First-principles data

CsCl-type PtSc by PET-OMAD-S (machine-learned potential) → polycrystalline shear modulus in the Voigt-Reuss-Hill approximation 40.79 GPa, VRH Young's modulus 111.3 GPa, elastic constant C11 168.4 GPa, elastic constant C12 121.6 GPa, elastic constant C44 59.24 GPa, ν (Hill average) 0.365
SiC in C2/m by DFT-LDA → calculated bandgap 0.31 eV; vs experiment: SiC (3C): band gap = 2.3 eV (indirect; same value listed for 0 K and room temperature)